When a shorted capacitor of wurtzite Al0.67Sc0.33N (0001) between Rh-ended RhAl(001) electrodes (8 cation planes thick, ordered alloy with zigzag chains of the rarer cation, CsCl-type RhAl strained to fit the film, abrupt single-domain model, polarized from bottom to top, with one N moved from the film's outermost layer into the electrode at the bottom interface, one per 83 Å², neutral cell, planes counted from the interface that the polarization points away from) is calculated with r2SCAN+rVV10 (remark: not checked against measurements; the electrode is strained by up to 5.3%), the ΔE_band relative to E_F at cation plane no. 7 (defective − defect-free) is -0.06 eV and the ΔE_band relative to E_F at cation plane no. 8 (defective − defect-free) is -0.04 eV.